* α-dicobalt silicide, Fe substituting for Si (Fe_{Si}), site fraction 1/8: SOGGA density of electronic states g(E) within roughly 0.4 eV on either side of the Fermi level 0.987 states/eV per atom, spin polarisation of the electronic states near the Fermi level -12.65 %, total magnetic moment per cell 10.99 Bohr magnetons, highest spin moment of any atom 2.558 Bohr magnetons
* Gd1 Rh1 Si1 (space group Pnma, no. 62): DFT (r2SCAN) (remark: doubtful: it includes the strain energy of another functional's geometry) E_form -1.03 eV atom⁻¹